Calculated properties

PBEsol on HSE06 geometries predicts that a Ni interstitial defect (Ni_i) in alpha-Al2O3 (charge +3, spin 1/2, about Ci symmetry, nucleus: O with 1 Ni at 1.85 Å and 4 Al at 1.92 to 2.20 Å, 1.85 Å from the atom with the most spin, mean of 2 alike) has an isotropic ¹⁷O hyperfine coupling a of -9.83 MHz, an axial ¹⁷O hyperfine coupling b (A∥ = a + 2b) of -2.94 MHz, a quadrupole coupling eQVzz/h of ¹⁷O of -4.83 MHz and a net spin on the atom (in its Voronoi cell) of 0.009 electrons.